Calculated properties

formation of C* and OH* from CH* and O* on the Ru(0001) facet by RPBE//rev-vdW-DF2 (remark: not checked against measurements) => energy of reaction with all species adsorbed separately 0.79 eV
Mo(321): cyclo[C(CH₂CH₃)CH₂CH₂CHCHCH]* → cyclo[C(CH₂CH₃)CH₂CHCHCHCH]* + H* by r2SCAN+rVV10//rev-vdW-DF2 (remark: not checked against measurements) => energy of reaction with all species adsorbed separately -0.63 eV
α-cristobalite SiO2(101) with 4.9 single silanols per nm², reaction Hf-O-H* + Hf(NMe2)4 → Hf-O-Hf(NMe2)3* + HNMe2 (next cycle's ligand exchange; following O-H* + HfCl4 → O-HfCl3* + HCl and then O-HfCl3* + H2O → O-HfCl2(OH)* + HCl and then O-HfCl2(OH)* + H2O → O-HfCl(OH)2* + HCl and then O-HfCl(OH)2* + H2O → O-Hf(OH)3* + HCl; the grafted Hf is bonded to one O and one OH of the surface), 1.63 nm² cell by HSE06-D3(BJ)//r2SCAN+rVV10 (remark: not checked against measurements; other bonds change too) => reaction energy with both reactants and products at infinite separation -1.54 eV, energy change from separated reactants to products still adsorbed on the surface -2.86 eV, energy cost of desorbing the gaseous product from the surface 1.32 eV
reaction Al(CH3CH(CH2)CH3)2(CH2CHCH2)* → Al(CH3CH(CH2)CH3)(CH2CHCH2)* + CH3CH(CH2)CH3* on Al/Rh-terminated RhAl(110) by RPBE//rev-vdW-DF2 (remark: this method puts whole depositions too far uphill; a bond is so stretched that an adsorbate may be little more than its pieces) => energy of reaction with all species adsorbed separately -0.06 eV
reaction CCHCHCO* + O* → CCCHCO* + OH* on the W(110) surface by r2SCAN+rVV10//rev-vdW-DF2 (remark: not checked against measurements) => energy of reaction with all species adsorbed separately 1.36 eV
the reaction Rh(C2H4)2(acac)* + H* → Rh(C2H4)2* + Hacac* on Rh(211), Hacac: acetylacetone (enol), acac: acetylacetonate by RPBE//rev-vdW-DF2 (remark: this method puts whole depositions too far uphill; a pose with a barely broken bond is lower) => energy of reaction with all species adsorbed separately -1.35 eV
clean Ta(110), reaction MoOCl4 → MoCl4* + O*, lateral cell area: 1.23 nm² by optB88-vdW//r2SCAN+rVV10 (remark: not checked against measurements) => reaction energy with the products still adsorbed, referenced to the separated reactants -7.96 eV
clean Cu(111), reaction HfCp(NMe2)3 → C11H22HfN3* + H* (by C-H scission; HfCp(NMe2)3 = (cyclopentadienyl)tris(dimethylamido)hafnium) at a full inhibitor layer of 2,2,6,6-tetramethyl-3,5-heptanedione (enol) (bound by Hthd → C11H19O2* + ½ H2; 1.3 per nm²), less one molecule per cell,, lateral cell area: 1.48 nm² by optB88-vdW//r2SCAN+rVV10 (remark: not checked against measurements; a product has no bond to the surface, and might desorb; the inhibitors move aside, over an unknown barrier) => reaction energy with the products still adsorbed, referenced to the separated reactants -1.03 eV